wurtzite GaN (space group P63mc), Fe on Ga's site next to interstitial N, charge -1, spin 3/2, about Cs symmetry, nucleus: Ga with 5 N at 1.92 to 2.03 Å, 3.17 Å from the atom with the most spin / DD-PBE0 on HSE06 geometries / quadrupole coupling eQVzz/h of ⁶⁹Ga: 28.7 MHz / net spin on the atom (in its Voronoi cell): 0.004 electrons